Simulation summary

Crystal	Theory	Remark	Result
Σ43 (335)[1-10] symmetric tilt grain boundary in bcc Mo	RPBE	the same calculation in r2SCAN missed its lab check	excess energy of the grain boundary per unit area 1.460 J m⁻²
Σ57 (774)[1-10] symmetric tilt grain boundary in bcc Nb	DFT-r2SCAN	this method missed its lab check	excess energy of the grain boundary per unit area 1.24 J m⁻²; interfacial excess volume per unit area 0.10 Å
(10-14) symmetric tilt grain boundary about the [1-210] axis in hcp Ti	DFT-r2SCAN	this method missed its lab check	excess energy of the grain boundary per unit area 0.785 J m⁻²; interfacial excess volume per unit area 0.08 Å
Σ57 (227)[1-10] symmetric tilt grain boundary in CsCl-type NiAl	DFT-r2SCAN	not checked against measurements	excess energy of the grain boundary per unit area 1.239 J m⁻²; interfacial excess volume per unit area 0.34 Å
the asymmetric 46.4° grain boundary (12 -11 5)/(16 -3 -5) (Σ29) in L12 Al3Sc	DFT-PBEsol	not checked against measurements	excess energy of the grain boundary per unit area 1.09 J m⁻²
the (001) twin boundary in monoclinic ZrO2	DFT-r2SCAN	not checked against measurements; may depend on the cell's size	excess energy of the grain boundary per unit area 0.434 J m⁻²; grain boundary excess volume per unit area 0.12 Å
Σ19 (532)[-111] symmetric tilt grain boundary in fcc Cu	DFT-r2SCAN	this method missed its lab check	excess energy of the grain boundary per unit area 0.943 J m⁻²; interfacial excess volume per unit area 0.23 Å
Σ9 (111)/(-1-15)[1-10] asymmetric tilt grain boundary in diamond-cubic C	DFT-PBEsol	not checked against measurements; the boundary was relaxed in a higher electronic state	excess energy of the grain boundary per unit area 3.354 J m⁻²
(30-34) twin boundary in WC-type TaN	RPBE	not checked against measurements; a lower structure may exist	excess energy of the grain boundary per unit area 2.218 J m⁻²
Σ3 [1-10] (11 11 -1)/(115) asymmetric tilt boundary in fcc aluminum	DFT-r2SCAN	this method missed its lab check	excess energy of the grain boundary per unit area 0.386 J m⁻²; interfacial excess volume per unit area 0.23 Å
Σ3 (112)[1-10] symmetric tilt grain boundary in fcc Ir	DFT-r2SCAN	this method missed its lab check	excess energy of the grain boundary per unit area 0.97 J m⁻²; interfacial excess volume per unit area 0.23 Å
the Σ25 (710)[001] symmetric tilt grain boundary in bcc Fe	RPBE	the same calculation in r2SCAN missed its lab check	excess energy of the grain boundary per unit area 1.146 J m⁻²